First-principles data

O vacancy near the interface of the (001) face of monoclinic HfO$_{2}$ on amorphous SiO$_{2}$, 4.6 Å from interface 2 in a-SiO$_{2}$, coordinated by 2 Si by hybrid DFT (HSE06) (remark: one site in one model; a metastable level; this method missed its lab check) => transition level above valence band of monoclinic HfO2 (+1/0) 1.10 eV, transition level below conduction band of monoclinic HfO2 (+1/0) 4.59 eV, transition level above valence band of amorphous SiO2 (+1/0) 1.70 eV, transition level below conduction band of amorphous SiO2 (+1/0) 5.77 eV